amorphous SiO2 of low density, reaction Si-O + H2O → Si-OH + H-O of one molecule with one Si-O bond, at one 1.63 Å bond picked for a low transition state and for a low product, with the attacked Si bonded to 4 O, and the leaving O to 2 Si at an angle of 160° to the bond; rev-vdW-DF2 on r²SCAN+rVV10 geometries (remark: the same calculation in r2SCAN+rVV10 missed its lab check on reaction energies; the glass is a bond-switching model); reaction energy (from the free gas and the empty glass, negative if favourable): -0.45 eV
Σ35 (513)[11-2] symmetric tilt grain boundary in diamond-cubic Si; HSE06 hybrid DFT (remark: from thin grains and few k-points, so it can be tenths of an eV off); computed band gap: 1.41 eV; highest occupied level relative to the bulk valence band maximum: -0.03 eV; lowest empty level relative to the bulk conduction band minimum: 0.24 eV
gas-phase dissociation ZrCl3(NHMe)⁺ → ZrCl2(NHMe)⁺ + Cl; ωB97M-V//ωB97X-D3(BJ) (remark: not checked against measurements); dissociation energy at 0 K: 2.92 eV
Ca+Ta co-substituted GaN in the zinc blende structure (cation site fractions: Ca 4.17%, Ta 2.08%), fully relaxed, single Ga45Ca2TaN48 SQS; r²SCAN+rVV10 (remark: not checked against measurements); lattice constant a: 4.528 Å
monoclinic ZrO2 (#14), O-site F (F_O), minimum-energy configuration at every charge state; HSEsol (remark: the supercell may bias an open shell's anisotropy; not checked against measurements); slope of the formation energy with tensile biaxial strain in the (001) plane (charge 0): -23 meV/%; slope of the formation energy with tensile strain under uniaxial stress along [100] (charge 0): -27 meV/%
Lu3Ru (#62), r2SCAN cell and atomic positions, with b > a > c; r2SCAN meta-GGA; product ρλ of resistivity and mean free path (constant mean free path, along a): 51.7 ×10⁻¹⁶ Ω m²; product ρλ of resistivity and mean free path (constant mean free path, along b): 27.7 ×10⁻¹⁶ Ω m²; product ρλ of resistivity and mean free path (constant mean free path, along c): 41.5 ×10⁻¹⁶ Ω m²; product ρλ of resistivity and mean free path (constant mean free path, from the conductivity's mean over directions): 37.7 ×10⁻¹⁶ Ω m²
SiH2(NEt2)2 adsorbed on bare Ge(100), with buckled dimers (p(2×2)), coverage 0.39 per nm², intact; ωB97M-V//r²SCAN+rVV10 (remark: the same calculation in r2SCAN+rVV10 missed its lab check); adsorption energy (negative if bound): -1.75 eV
hydroxylated monoclinic HfO2(-111) with terminal and bridging OH densities of 2.3 and 2.3 nm⁻² respectively, band of the skeletal bend at C bonded to Mo and O (mixed with the skeletal bend at Mo bonded to five C and O; the 2nd highest in wavenumber of 3 such; one mode per cell) at the reacting site after the step Mo(CO)6 → Mo(CO)5* + CO, A_cell = 1.3 nm²; r²SCAN+rVV10 (remark: such values missed their lab check in r2SCAN+rVV10; the product may have lower forms); harmonic wavenumber: 473 cm-1; harmonic wavenumber with D in place of H: 472 cm-1
low-density non-crystalline InGaZnO4 (mass density 4.75 g/cm³), Ga atom (bonded to 4 O; 3.83 Å from the defect) at interstitial H (charge -1; as a hydroxyl; nearest metals Ga at 2.4 Å, In at 2.5 Å, Zn at 2.7 Å, In at 2.9 Å and In at 3.0 Å); LAK on r²SCAN geometries (remark: such values missed their lab check; a learned potential made the glass; metals trap two of the electrons, and in HSE06 such forms are almost never as stable as charge +1; the sign means little, as η is near 1); quadrupole coupling C_Q of ⁷¹Ga: -12.8 MHz
hydrogen-terminated GaN(000-1) surface, reaction H(g) + H* → H2(g) (abstraction by a radical) at a surface N atom, 75% H coverage of the top-layer atoms, lateral cell area 1.05 nm²; rev-vdW-DF2//r²SCAN+rVV10 (remark: r2SCAN+rVV10 missed its lab check on barriers); activation barrier (from the adsorbed state): 0.17 eV; transition-state energy (relative to the separated reactants): 0.06 eV; reverse barrier (from the adsorbed products): 0.19 eV; overall barrier (largest rise from any state to a later one, desorption included): 0.17 eV
[Zr(C2H3O2)2(OH)2(H2O)](aq), distorted pentagonal bipyramidal, singlet, ligand bound by 4 carboxyl O; ligand, in any protonation state: acetate; B3LYP-D4/C-PCM with no outer waters; shortest bond length from Zr to the ligand's carboxyl O: 2.258 Å; longest bond length from Zr to the ligand's carboxyl O: 2.286 Å; shortest bond length from Zr to hydroxide: 1.970 Å; longest bond length from Zr to hydroxide: 1.998 Å; bond length from Zr to water: 2.330 Å
theta-Al2O3 (C2/m), Mg migration by the vacancy mechanism, path: the lowest for long-range travel along one line, on Al's site, paired with a vacancy of Al, charge -4; r2SCAN meta-GGA (remark: the pair may not be bound; not checked against measurements); migration barrier: 2.63 eV